gas-phase adduct of VCl4 with CH3OH preceding protonolysis to V(CH3O)Cl3 and HCl, doublet spin state; ωB97X-D3(BJ); interatomic distance R(V-Cl) for the bond cleaved during the reaction: 2.17 Å; MBO(V–Cl) for the bond broken during the reaction: 1.08; interatomic distance R(H-O) for the bond cleaved during the reaction: 0.97 Å; MBO(H–O) for the bond broken during the reaction: 0.94; distance between the V and O atoms that become bonded in the reaction: 2.17 Å; MBO(V–O) for the bond formed during the reaction: 0.34